a-SiYZrOx (Si:Y:Zr = 50:40:10)
functional: r2SCAN with HSE06's shift
remark: a learned potential made the glass
computed optical band gap (Tauc): 5.82 eV
refractive index n at λ = 633 nm: 1.766

a-Si-Y-La-O-N (cation ratio Si:Y:La = 69:17:14, N/(N+O) = 0.6)
functional: r2SCAN+rVV10
remark: a learned potential made the glass
density: 3.999 g/cm³
modulus of elasticity: 137 GPa
average cation coordination: 4.87
average nearest-neighbor bond length: 2.052 Å
ΔE_form: -2.08 eV/atom

amorphous Ga52Si28W20 oxide
functional: r2SCAN with HSE06's shift
remark: a learned potential made the glass
computed optical band gap (Tauc): 4.51 eV
refractive index n at λ = 633 nm: 1.721

FeCoB metallic glass (atomic ratio Fe:Co:B = 40:30:30)
functional: DFT-r2SCAN
remark: a learned potential made the glass
density: 7.534 g/cm³
average number of nearest neighbors per atom: 12.0
average nearest-neighbor bond length: 2.390 Å
ΔE_form: -0.0368 eV/atom